Calculations on HfVCN in R3m with DFT-PBEsol yield a heat of formation of -1.1 eV per atom.
Calculations on MoWSb2Cl2 in P-6m2 with rev-vdW-DF2 yield a heat of formation of 0.0 eV per atom.
Calculations on PtMoSe3Te in P3m1 with PBE+D3(BJ) yield a heat of formation of -0.3 eV per atom.
With DFT-PBE, we obtain for τ-Al3Co20B6 a heat of formation of -0.3 eV per atom.
Calculations on HfSi3C2Ge2 in P3m1 with vdW-DF-cx yield a heat of formation of 0.1 eV per atom.
Calculations on magnesium phosphide in Pn-3m with PET-OMat-S (machine-learned potential) yield a heat of formation of -0.5 eV per atom. As measured, Mg3P2 (Ia-3) has a formation enthalpy of -464 kJ/mol (298 K).
With PBE+U, we obtain for RbNiRhF6 in Imma a heat of formation of -2.4 eV per atom.
Calculations on Ni12PrGdP7 in P-6 with PBE+U yield a heat of formation of -0.8 eV per atom.
Calculations on InSc2N3 in P-3m1 with DFT-PBEsol yield a heat of formation of -1.3 eV per atom.
With DFT-PBE, we obtain for Zr2CN in Fd-3m a heat of formation of -1.4 eV per atom.
Calculations on PtCo4Fe5 in P4/mmm with DFT-r2SCAN (remark: doubtful: it includes the strain energy of another functional's geometry) yield a heat of formation of -0.2 eV per atom.
Calculations on MgCu7S6Se2 in P3m1 with DFT (LDA) (remark: doubtful: it includes the strain energy of another functional's geometry) yield a heat of formation of -0.4 eV per atom.
With DFT-PBEsol, we obtain for Lu4In4AlGaN10 in Pm (remark: doubtful) a heat of formation of -0.8 eV per atom.
Calculations on ordered CoGe0.5Si0.5 in P2_1 with DFT-PBEsol yield a heat of formation of -0.5 eV per atom.
Calculations on AgNaO in P-43m with SevenNet-l3i5 (machine-learned potential) yield a heat of formation of -0.6 eV per atom.
Calculations on AsTaCl8 in P2 with DFT-r2SCAN (remark: doubtful: it includes the strain energy of another functional's geometry) yield a heat of formation of -1.3 eV per atom.